formula	space group	case	method	remark	A(¹¹B) principal value (smallest in magnitude) [MHz]	¹¹B principal hyperfine component A$_2$ (intermediate in magnitude) [MHz]	principal ¹¹B hyperfine coupling constant with the largest absolute value [MHz]	core-polarization contribution to the ¹¹B isotropic hyperfine coupling constant [MHz]
BN	F-43m	N on B's site, charge -1, spin 1/2, about Cs symmetry, nucleus: B with 4 N at 1.54 to 1.56 Å, 4.23 Å from the atom with the most spin, mean of 2 alike	HSE06 hybrid DFT	in a test radical the isotropic part was over 25% off the all-electron value	1.88	2.52	5.09	-0.13